First-principles data

the Bethe-Salpeter equation (on r2SCAN's bands, from G0W0's gap) run on α-CsCl (space group Pm-3m), gap: G0W0 finished: calculated energy of the lowest optically active exciton (with E_g from G0W0) = 7.58 eV
the Bethe-Salpeter equation (on r2SCAN's bands, from G0W0's gap) run on Rb2HfS3 (space group Cmcm), gap: G0W0 finished: calculated energy of the lowest optically active exciton (with E_g from G0W0) = 2.95 eV
the Bethe-Salpeter equation (on r2SCAN's bands, from G0W0's gap) run on Cs2Ga2As2O7 (space group P-3m1), gap: G0W0 finished: calculated energy of the lowest optically active exciton (with E_g from G0W0) = 5.48 eV
the Bethe-Salpeter equation (on r2SCAN's bands, from G0W0's gap) run on vacancy-ordered double perovskite rubidium hexachlorozirconate (space group Fm-3m), gap: G0W0 finished: calculated energy of the lowest optically active exciton (with E_g from G0W0) = 4.97 eV
the Bethe-Salpeter equation (on r2SCAN's bands, from G0W0's gap) run on ordered Cs0.5Na0.5BeCl3 (space group P1), gap: G0W0 finished: calculated energy of the lowest optically active exciton (with E_g from G0W0) = 8.08 eV
the Bethe-Salpeter equation (on r2SCAN's bands, from G0W0's gap) run on Li14P2O3N6 (space group P-3) finished: calculated energy of the lowest optically active exciton (with E_g from G0W0) = 5.66 eV
the Bethe-Salpeter equation (on r2SCAN's bands, from G0W0's gap) run on Sr(HF)2(HF2)F (space group Pcca) finished: calculated energy of the lowest optically active exciton (with E_g from G0W0) = 10.90 eV
the Bethe-Salpeter equation (on r2SCAN's bands, from G0W0's gap) run on Cs2TiGe3O9 (space group P-6c2), gap: G0W0 finished: calculated energy of the lowest optically active exciton (with E_g from G0W0) = 4.11 eV
the Bethe-Salpeter equation (on r2SCAN's bands, from G0W0's gap) run on Li2CaNH (space group P3m1), gap: G0W0 finished: calculated energy of the lowest optically active exciton (with E_g from G0W0) = 3.03 eV
the Bethe-Salpeter equation (on r2SCAN's bands, from G0W0's gap) run on ilmenite cadmium titanate (space group R-3) finished: calculated energy of the lowest optically active exciton (with E_g from G0W0) = 4.43 eV
the Bethe-Salpeter equation (on r2SCAN's bands, from G0W0's gap) run on Cs2TiCl6 (space group Fm-3m), gap: G0W0 finished: calculated energy of the lowest optically active exciton (with E_g from G0W0) = 3.30 eV
the Bethe-Salpeter equation (on r2SCAN's bands, from G0W0's gap) run on aluminum phosphite (Al2(HPO3)3) (space group P6_3/m), gap: G0W0 finished: calculated energy of the lowest optically active exciton (with E_g from G0W0) = 9.10 eV
the Bethe-Salpeter equation (on r2SCAN's bands, from G0W0's gap) run on germanium disulfide (GeS2) (space group I-42d), gap: G0W0 finished: calculated energy of the lowest optically active exciton (with E_g from G0W0) = 3.72 eV
the Bethe-Salpeter equation (on r2SCAN's bands, from G0W0's gap) run on Be(OH)F (space group Pmn2_1), gap: G0W0 finished: calculated energy of the lowest optically active exciton (with E_g from G0W0) = 10.67 eV
the Bethe-Salpeter equation (on r2SCAN's bands, from G0W0's gap) run on ZnS2O4 (space group C2/c), gap: G0W0 finished: calculated energy of the lowest optically active exciton (with E_g from G0W0) = 3.16 eV
the Bethe-Salpeter equation (on r2SCAN's bands, from G0W0's gap) run on Rb2NiCl6 (space group Fm-3m), gap: G0W0 finished: calculated energy of the lowest optically active exciton (with E_g from G0W0) = 2.54 eV